[PBEsol] BiInNiCo [Pmn2_1]: formation energy = 0.06 eV per atom
[r²SCAN+D3(BJ)] Ga2TeS [P63mc]: formation energy = -0.54 eV per atom
[PBEsol] PtNiTi6 [F4_132], SL with (m, n) = (2, 2): formation energy = -0.44 eV per atom
[HSE06] SrLaNO [R3m]: formation energy = -2.09 eV per atom
[PBEsol] LiBSe2 [I-42d]: formation energy = -0.57 eV per atom
[PBEsol] Hf2As [I4/mmm]: formation energy = -0.76 eV per atom
[PET-MAD-S 1.6 (machine-learned potential)] CaSrNa2Sb2 [P-4m2], SL with (m, n) = (3, 3): formation energy = -0.97 eV per atom
[PBEsol] Sn6TeSe [Pmm2], 2 + 2 superlattice (remark: doubtful: differences from other cells or methods may come from unequal k-meshes, smearings or other settings): formation energy = -0.16 eV per atom
[MACE-MPA-0 (machine-learned potential)] MoHf4 [C2/m]: formation energy = 0.04 eV per atom
[rev-vdW-DF2] Pt3Mo [Pm-3m] (remark: doubtful: it includes the strain energy of another functional's geometry): formation energy = -0.12 eV per atom
[PBEsol] FeZnNa2F6 [Amm2], SL with (m, n) = (2, 2): formation energy = -2.33 eV per atom
[PBEsol] Mg2SrBaP2H2 [P3m1], SL with (m, n) = (2, 2): formation energy = -0.82 eV per atom
[PBEsol] ZrSnGe2O8 [Cmmm], 2 + 2 superlattice: formation energy = -2.14 eV per atom
[PBEsol] MgAgY2 [Fm-3m]: formation energy = -0.16 eV per atom
[PBEsol] GaInCd2Ag2 [Pm]: formation energy = 0.00 eV per atom
[MACE-MPA-0 (machine-learned potential)] TaYN2 [P6_3/mmc]: formation energy = -1.51 eV per atom